Calculated properties

| Formula | Symmetry | Case | Functional | Remark | Result |
|---|---|---|---|---|---|
| electron-impact cracking of As(NH₂)₃ gas to As(NH₂)₂⁺ + NH₂ + 2e⁻ | - | - | r2SCAN-D4//ωB97X-D3(BJ) | not checked against measurements | thermodynamic energy threshold E_thr at 0 K 9.18 eV |
| decomposition of surface-bound WOCl₄ to surface-bound WCl₄ and oxygen adatom on W(110) | - | - | RPBE//rev-vdW-DF2 | this method puts whole depositions too far uphill | ΔE of reaction with adsorbates at infinite separation -0.92 eV |
| Ir | Fm-3m | interstitial S at the 1/2⟨110⟩ edge dislocation, Burgers vector 1/2⟨110⟩, line along ⟨112⟩, glide plane (111), one defect per 9.4 Å of line | GGA-PBEsol | - | nearest-neighbor distance of S at the dislocation core 2.25 Å; q_Löwdin(S) at the dislocation core 0.18 e; distance of the lowest-energy site from the dislocation core centre 1.2 Å; excess Voronoi volume of the lowest-energy site, evaluated in the undecorated dislocation core 4.7 % |
| β-Si₃N₄(0001) surface terminated with 6.0 NH₂ and 6.0 NH per nm² | - | band of the scissor of SiH2 bonded to I and N (one mode per cell) at the reacting site after the step N-H* + SiH2I2 → N-SiH2I* + HI, 1.5 nm² cell | rev-vdW-DF2 | such values missed their lab check in r2SCAN+rVV10; the product may have lower forms | ω_harm 899 cm^-1 |
| Si2H6 adsorbed on amorphous InGaZnO4 with 6.9 OH per nm² | - | coverage 0.86 per nm², intact | RPBE-D3//r2SCAN+rVV10 | not checked against measurements; one small patch, and a learned potential made the glass; the surface is metastable, as it has a lower form; at best metastable, as a reacted form is lower in r2SCAN+rVV10 | adsorption energy E_ads (negative = exothermic) -0.45 eV |
| a-SiO₂ (4.1 OH/nm²) | - | Si atom (in C2H8NSi; bonded to 2 H and N, and to O of the surface) of the adsorbed product of the step O-SiH(NMe2)2* → O-SiH2(NMe2)* + MeN=CH2 (earlier: SiH(NMe2)3 binds at O-H and loses NMe2 as HNMe2), coverage 0.69 per nm² | PBEsol ΔSCF on r2SCAN+rVV10 geometries | its lab check passed, but had no case like this; one small patch, and a learned potential made the glass; the surface is metastable, as it has a lower form; the product may have lower forms | silicon 2p3/2 ionisation energy referred to the adsorbate-free surface's vacuum level after calibration against a single measured line 107.51 eV; E_B(Si 2p3/2) − E_B(substrate Si 2p3/2) -1.08 eV |
| CH₃CH(CH₂)CH₃(a) → CH₃CH(CH)CH₃(a) + H(a) on NiAl(110)-Al/Ni | - | - | harmonic transition-state theory on rev-vdW-DF2 | this method missed its lab check on barriers | log10 of the forward rate constant in s⁻¹ at 200 °C 6.2; log10 of the forward rate constant in s⁻¹ at 300 °C 7.3; log10 of the forward rate constant in s⁻¹ at 400 °C 8.2; lg(k_rev/s⁻¹) at 300 °C, site-normalised, unit coverages 9.0 |
| bare Si(100), with buckled dimers (p(2×2)) | - | Al atom (bonded to 2 C and Cl, and to Si of the surface) of intact adsorbed AlMe2Cl, coverage 0.85 per nm² | PBEsol ΔSCF on r2SCAN+rVV10 geometries | its lab check passed, but had no case like this; partly dissociated, with a bond stretched by over 18%; its calibration, in a metal, may not carry over; at best metastable, as a reacted form is lower | aluminum 2p3/2 ionisation energy referred to the adsorbate-free surface's vacuum level after calibration against a single measured line 77.91 eV |
| amorphous In-Ga-Zn oxide (In:Ga:Zn = 4:2:3) | - | In atom (bonded to 6 O; 3.13 Å from the defect) at an O vacancy holding two H (charge +2; as one H on metal and a hydroxyl; the missing O was bonded to 3 In; nearest metals In at 2.1 Å, In at 2.5 Å, Zn at 2.8 Å, In at 2.9 Å and Zn at 3.4 Å) | r²SCAN | such values missed their lab check, which had only other elements; a learned potential made the glass | ¹¹⁵In quadrupolar coupling constant C_Q -113 MHz; electric-field-gradient (EFG) asymmetry η 0.33 |
| gaseous Mo(EtCp)(CO) | - | name: carbonyl(ethylcyclopentadienyl)molybdenum | ωB97M-V without VV10//ωB97X-D3(BJ) | - | permanent dipole moment (PDM) 3.47 D |
| tetragonal HfSiO₄ | I4₁/amd, No. 141 | V_Si, charge -2, spin 1, about C2 symmetry, nucleus: Hf with 8 O at 1.93 to 2.37 Å, 4.42 Å from the atom with the most spin, mean of 2 alike | r2SCAN on HSE06 geometries | this charge is never the stable one | net spin within the atom's Voronoi cell 0.003 electrons |
| Sc_Al–Sc_Al complex at the 180° (21-30) DW in wurtzite-phase AlN | - | an IDB* with a kink every 2½ cells, whose step moves those kinks, charge 0, defect at (0.333, 0.667, 0) and (-0.667, 0.667, 0) of the non-polar parent's cell, one defect per 82 Å² of wall | r2SCAN on r2SCAN+rVV10 geometries | not checked against measurements | overall activation energy for the domain wall to cross the defect, easier direction 1.127 eV; highest overall energy barrier for domain-wall motion past the defect in the harder direction 1.166 eV; domain-wall motion barrier without the defect, for the same wall area 1.027 eV |
| monoclinic ZrO2 | P21/c | Ag on Zr's site | HSE06 | less sure for a partly filled d or f shell; a charge may not be stable; the host's gap may be too narrow | donor level (+/0) above E_v 0.69 eV; donor level (+/0) below E_c 4.58 eV; acceptor level (0/-) above E_v 0.81 eV; acceptor level (0/-) below E_c 4.46 eV |
| amorphous 1:1:2 indium-gallium-zinc oxide | - | O atom (bonded to 3 In and 1 Zn; to 2 In and 1 Zn without the defect; 3.18 Å from the defect) at an O vacancy holding one H (charge -1; as H on metal; the missing O was bonded to 1 In, 1 Ga and 2 Zn; nearest metals Zn at 1.9 Å, Zn at 1.9 Å, In at 2.5 Å, Ga at 2.9 Å and In at 3.4 Å) | HSE06 on r2SCAN geometries | such values missed their lab check; a learned potential made the glass; it may ionize in a larger cell; metals trap two of the electrons, and in HSE06 such forms are almost never as stable as charge +1; includes a lasting rearrangement of the glass | ¹⁷O quadrupolar coupling constant C_Q 1.44 MHz |
| a-Al₂O₃ (7.2 F/nm²) | - | surface Al atom (bonded to 4 O and F, and to O of the adsorbate; 1.7 Å below the adsorbate-free surface's top heavy atom) beside intact adsorbed acetic acid, coverage 0.90 per nm² | r2SCAN on r2SCAN+rVV10 geometries | one small patch, and a learned potential made the glass; the surface is metastable, as it has a lower form | net Bader charge of the aluminum atom in the ground state 2.53 e; q_Bader(Al) with the core hole (hole charge included) 3.00 e |
| Ti-doped orthorhombic Pbcn HfO₂ with 25% of cation sites doped | - | stress-free, one quasi-random Hf24Ti8O64 cell | GGA-PBEsol | not checked against measurements | ΔE vs. Pca2_1 -10.7 meV per formula unit |
| bare Ru(0001) | - | reaction Hf(NMe2)4 → C8H23HfN4* + H* (by C-H scission; Hf(NMe2)4 = tetrakis(dimethylamido)hafnium) at a full inhibitor layer of trimethylamine (bound by NMe3 → C3H8N* + ½ H2; 3.2 per nm²), less one molecule per cell,, 1.57 nm² cell | optB88-vdW//r2SCAN+rVV10 | not checked against measurements | TS energy relative to separated reactants -0.29 eV; activation barrier relative to the adsorbed state 0.89 eV; change in transition-state energy on inhibition, inhibited minus uninhibited, most favourable site on each surface 2.44 eV; energy change of reaction from isolated reactants to adsorbed products -0.88 eV |
| amorphous 5:1:3 indium-gallium-zinc oxide | - | In atom (neighbours O at 2.09, 2.13, 2.15, 2.24 and 2.25 Å; nearest metal Zn at 3.22 Å; 2.18 Å from the defect) at an O vacancy (charge +1; the missing O was bonded to 2 In and 2 Zn; nearest metals Zn at 1.7 Å, In at 2.1 Å, In at 2.2 Å, Zn at 2.9 Å and Zn at 3.4 Å) | LAK on r2SCAN geometries | not checked against measurements; a learned potential made the glass; the structure isn't a minimum in HSE06; it may ionize in a larger cell; the isotropic part lacks core polarization; this form is never the stable one in HSE06 | ¹¹⁵In isotropic hyperfine coupling constant 154 MHz; ¹¹⁵In HFCC (smallest-magnitude principal component) 134 MHz; A_mid(¹¹⁵In) (hyperfine principal value of intermediate magnitude) 136 MHz; principal value of A(¹¹⁵In) with the largest magnitude 192 MHz |
| wurtzite AlN with La on 8.33% of the cation sites | - | (0001) film at -2% biaxial strain, one quasi-random Al44La4N48 cell, single domain | r²SCAN | not checked against measurements | e33 piezoelectric coefficient 1.11 C m⁻²; e31 piezoelectric coefficient -0.66 C m⁻²; e15 piezoelectric coefficient -0.57 C m⁻²; effective piezoelectric stress coefficient e31,f of a clamped film -1.00 C m⁻² |
| B at the Σ5 (210)/[001] symmetric tilt GB in body-centred cubic Mo | - | one solute atom per 0.89 nm² | RPBE | the same calculation in r2SCAN missed its lab check | min E_seg vs. interstitial solute in bulk Mo (E_seg < 0: segregation favored) -3.00 eV |
| the reaction CH3OH* → CH3* + OH* on Al-terminated Al3Ta(110) | - | - | harmonic transition-state theory on RPBE//rev-vdW-DF2 | a structure isn't fully relaxed; the program warned about an electronic state | log10 of the forward rate constant in s⁻¹ at 200 °C 5.1; log10 of the forward rate constant in s⁻¹ at 300 °C 6.7; log10 of the forward rate constant in s⁻¹ at 400 °C 7.8; lg(k_rev/s⁻¹) at 300 °C, site-normalised, unit coverages -8.1; log10 of the reaction probability per incident gas molecule at 300 °C -7.3 |
| SiH₄ adsorption complex on hydroxylated m-HfO₂(-111) (2.3 terminal OH/nm², 2.3 bridging OH/nm², 2.3 H₂O/nm²) | - | coverage 0.76 per nm², intact | r2SCAN+rVV10 | - | total Bader charge summed over the adsorbate atoms, net of nuclear charge 0.02 e; adsorption-induced vacuum level shift -0.09 eV |
| splitting of surface-bound SiOC(CH₃)(CHC(CH₃)(O)) into surface-bound acac and one Si adatom on the (111) face of Cu | - | acac: acetylacetonate | harmonic transition-state theory on optB88-vdW//rev-vdW-DF2 | the same calculation in rev-vdW-DF2 missed its lab check on barriers | log10 of the forward rate constant in s⁻¹ at 200 °C 4.9; log10 of the forward rate constant in s⁻¹ at 300 °C 6.3; log10 of the forward rate constant in s⁻¹ at 400 °C 7.2; lg(k_rev/s⁻¹) at 300 °C, site-normalised, unit coverages 11.1 |
| pair of neutral Mo and Sn atoms in vacuum | - | lowest electronic state found | scalar-relativistic r2SCAN | - | energy spacing of the two most stable electronic configurations identified at an interatomic distance of 0.35 Å 0.48 eV; energy spacing of the two most stable electronic configurations identified at an interatomic distance of 0.45 Å 0.15 eV; energy spacing of the two most stable electronic configurations identified at an interatomic distance of 0.5 Å 0.21 eV; energy spacing of the two most stable electronic configurations identified at an interatomic distance of 1.3 Å 0.13 eV; energy spacing of the two most stable electronic configurations identified at an interatomic distance of 1.4 Å 0.48 eV; energy spacing of the two most stable electronic configurations identified at an interatomic distance of 1.5 Å 0.09 eV |